Calculated properties

With r²SCAN+rVV10, we obtain for the reaction Sn-O + NH3 → Sn-NH2 + H-O of one molecule with one Sn-O bond in a-SnO2 (at the activated complex for one 2.04 Å bond taken because it yields a low product, the attacked Sn being bonded to 6 O and the leaving O to 2 Sn at an angle of 141° to that bond) (remark: a learned potential made the glass; other bonds change too) a Sn···O separation of the attacked centre and the leaving atom of 4.09 Å, a distance of the molecule's nitrogen atom from the attacked tin atom of 2.03 Å, a distance between the N of the molecule and the transferred H of 1.54 Å and an internuclear distance r from the migrating H to the leaving-group O of 1.01 Å.